Calculations on a surface Zn atom (bonded to 3 O, and to F of the adsorbate; 1.4 Å below the adsorbate-free surface's top heavy atom) beside reacted ClF3 (split into ClF2 (on O and Zn) and F (on Zn)) on hydroxylated wurtzite ZnO(0001), with 5.6 bridging OH per nm² (coverage 0.92 per nm²) with HSE06 ΔSCF on r²SCAN+rVV10 geometries (remark: its lab check passed, but had no case like this; the slab has an unscreened polarization field; the slab's own field lowers the top's lines by roughly 0.2 eV against the substrate's; other products may be lower) yield a binding energy offset of the zinc 2p3/2 photoemission peak from the substrate's own peak of 0.46 eV.